{"formula": "SiCl4 on mono-H-terminated Si(100)-(2×1), both dimer atoms carrying one H each", "case": "not dissociated, surface concentration 0.85E14 cm-2", "xc": "RPA+rSE@PBEsol//r2SCAN+rVV10", "remark": "not checked against measurements", "Ead (negative values indicate attraction to the surface) [eV]": -0.32}
{"formula": "atomic O adsorbed on hydroxylated α-Al2O3(0001), with 15.3 bridging OH per nm²", "case": "adsorbate loading of 0.73 per nm²", "xc": "RPA@PBEsol//r2SCAN+rVV10", "remark": "not checked against measurements", "Ead (negative values indicate attraction to the surface) [eV]": -0.78}
{"formula": "AsH3 on an initially clean (110) surface of NiAl", "case": "not dissociated, surface concentration 1.08E14 cm-2", "xc": "RPBE", "remark": "the same calculation in r2SCAN+rVV10 missed its lab check; at best metastable, as a reacted form is lower in r2SCAN+rVV10", "Ead (negative values indicate attraction to the surface) [eV]": -0.18}
{"formula": "HCHO adsorbate on Mo(110)", "xc": "r2SCAN+rVV10//rev-vdW-DF2", "remark": "the same calculation in rev-vdW-DF2 missed its lab check", "adsorption energy, with more negative values meaning stronger binding [eV]": -2.68, "formation energy w.r.t. CH4(g) + H2O(g) + H2(g) [eV]": -0.07}
{"formula": "SiH4 on GaN(0001) terminated by a 3:1 mix of OH and H2O on the top Ga atoms", "case": "not dissociated, surface concentration 0.95E14 cm-2", "xc": "ωB97M-V//r2SCAN+rVV10", "remark": "not checked against measurements; the slab has an unscreened polarization field; the surface is metastable, as it has a lower form; at best metastable, as a reacted form is lower in r2SCAN+rVV10", "Ead (negative values indicate attraction to the surface) [eV]": -0.23}
{"formula": "Co(Me-amd)2 adsorbed on Si-terminated CoSi2(111)", "case": "Me-amd: N,N'-dimethylacetamidinate", "xc": "r2SCAN+rVV10//rev-vdW-DF2", "remark": "the same calculation in rev-vdW-DF2 missed its lab check; may be bound too weakly, as this method favours another spin", "adsorption energy, with more negative values meaning stronger binding [eV]": -4.21, "E_f (vs. Co(s), CH4(g), NH3(g), H2(g)) [eV]": 7.63}
{"formula": "Ru(dmbd)(CO)3 adsorbed on Ru(0001) precovered with 7.5 H per nm²", "case": "1.59 nm² cell, dmbd: 2,3-dimethylbutadiene", "xc": "RPBE//rev-vdW-DF2", "remark": "the same calculation in rev-vdW-DF2 missed its lab check on clean surfaces; a ligand is bound by another atom than usual", "adsorption energy, with more negative values meaning stronger binding [eV]": -0.57}
{"formula": "GaEt3 adsorbed on hydroxylated monoclinic HfO2(-111), with 2.3 terminal OH, 2.3 bridging OH and 2.3 H2O per nm²", "case": "not dissociated, surface concentration 0.76E14 cm-2", "xc": "r2SCAN+rVV10", "remark": "not checked against measurements; a bond of the surface opens", "Ead (negative values indicate attraction to the surface) [eV]": -1.30}
{"formula": "dicobalt hexacarbonyl tert-butylacetylene adsorbed on AlN(0001), with NH2 on three in four of the top Al atoms and NH3 on the rest", "case": "not dissociated, surface concentration 1.00E14 cm-2", "xc": "r2SCAN+rVV10", "remark": "not checked against measurements; the slab has an unscreened polarization field", "Ead (negative values indicate attraction to the surface) [eV]": -0.95}
{"formula": "CO on an a-InGaZnO4 surface with an OH density of 6.9 nm⁻²", "case": "not dissociated, surface concentration 0.86E14 cm-2", "xc": "ωB97M-V//r2SCAN+rVV10", "remark": "not checked against measurements; one small patch, and a learned potential made the glass; the surface is metastable, as it has a lower form; at best metastable, as a reacted form is lower in r2SCAN+rVV10; a bond of the surface opens", "Ead (negative values indicate attraction to the surface) [eV]": -0.12}
{"formula": "CH4 adsorbed on α-cristobalite SiO2(101) with 4.9 F per nm²", "case": "coverage 0.61 per nm², intact", "xc": "rev-vdW-DF2//r2SCAN+rVV10", "remark": "not checked against measurements", "Ead (negative values indicate attraction to the surface) [eV]": -0.13}
{"formula": "RhCp(CO)2 adsorbed on Rh(111) precovered with 5.1 O per nm²", "case": "A = 1.57 nm²", "xc": "optB88-vdW//rev-vdW-DF2", "remark": "the same calculation in rev-vdW-DF2 missed its lab check on clean surfaces", "adsorption energy, with more negative values meaning stronger binding [eV]": -2.78}
{"formula": "distorted cubic TaN(100), bare, with adsorbed H2", "case": "not dissociated, surface concentration 0.65E14 cm-2", "xc": "vdW-DF2", "remark": "the same calculation in r2SCAN+rVV10 missed its lab check; the thin slab distorts; the surface is metastable, as it has a lower form", "Ead (negative values indicate attraction to the surface) [eV]": -0.05}
{"formula": "benzene adsorbed on bare monoclinic ZrO2(-111)", "case": "not dissociated, surface concentration 0.75E14 cm-2", "xc": "r2SCAN+rVV10", "Ead (negative values indicate attraction to the surface) [eV]": -0.90}
{"formula": "SiI3OC(CH3)(CHC(CH3)(O)) adsorbed on Ni/Si-terminated NiSi(111)", "xc": "r2SCAN+rVV10//rev-vdW-DF2", "remark": "the same calculation in rev-vdW-DF2 missed its lab check; a lower, chelated state may have been missed", "adsorption energy, with more negative values meaning stronger binding [eV]": -2.71, "E_f vs. CH4(g), H2O(g), SiH4(g), HI(g) and H2(g) [eV]": 0.78}
{"formula": "Pt(MeCp)Me3 adsorbed on β-Si3N4(0001) with 6.0 NH2 and 6.0 NH per nm²", "case": "coverage 0.67 per nm², intact", "xc": "rev-vdW-DF2//r2SCAN+rVV10", "remark": "not checked against measurements", "Ead (negative values indicate attraction to the surface) [eV]": -0.52}